Simulation summary

With GGA-PBEsol, we obtain for a (100) surface slab of tellurium (about 11 Å thick) a theoretical band gap of 0.0 eV. With GGA-PBE, we obtain for the CuCo2 (1 1 0) surface (I4/mmm, tetragonal) (3.6 Å film) a theoretical band gap of 0.0 eV. Calculations on Mg3HgS2Te2 (P1, triclinic) with TPSS yield a theoretical band gap of 1.0 eV. Calculations on zinc-blende aluminium nitride with HSE06@PBE yield a theoretical band gap of 4.6 eV. As measured, it has a band gap of 5.34 eV (zincblende). Calculations on a free-standing 2D crystal of AlAuSe2 (Pmn21, orthorhombic) (3 layers) with PBEsol+D3(BJ) yield a theoretical band gap of 0.4 eV. With HSE06@PBE, we obtain for a free-standing 2D crystal of SnPbI6 (R3, rhombohedral) (1 layer) a theoretical band gap of 1.5 eV. Calculations on BIn3Sb2As2 (Amm2, orthorhombic) with r2SCAN meta-GGA yield a theoretical band gap of 0.0 eV. Calculations on RuZrSi (P-62m, hexagonal) with PW91 yield a theoretical band gap of 0.0 eV. In experiments on it, the band gap is 0 eV (Fe2P type, a metal, no gap). Calculations on Al4Sb3P (P-43m) with r2SCAN meta-GGA yield a theoretical band gap of 1.2 eV. With HSE06@PBE, we obtain for the (0001) surface of corundum-type In2O3 (R-3c) (9.6 Å film) a theoretical band gap of 3.0 eV. When bulk In2O3 (corundum (α), R-3c) is measured, the optical gap is 3.7 eV. Calculations on the rutile germanium(IV) oxide (0 0 1) surface (4.3 Å film) with PBE0@PBE yield a theoretical band gap of 2.9 eV. In the lab, bulk GeO2 (rutile, P42/mnm) shows a band gap of 4.68 eV. Calculations on the antimony orthophosphate (0 1 0) surface (P21/m, monoclinic) (18.2 Å film) with PBE+D3 yield a theoretical band gap of 3.6 eV.